* hydroxylated monoclinic HfO₂(1̄11) surface (2.3 terminal OH/nm², 2.3 bridging OH/nm²), Hf atom (in C12H27HfO3; bonded to 3 O, and to 2 O of the surface) of the adsorbed product of the step O-H* + Hf(OtBu)4 → O-Hf(OtBu)3* + tBuOH, adsorbed at an areal density of 0.76/nm²: PBEsol ΔSCF on r²SCAN+rVV10 geometries (remark: its lab check passed, but had no case like this; the product may have lower forms; less sure for a transition metal in a compound) Hf 4f7/2 binding energy shift relative to the substrate peak 0.05 eV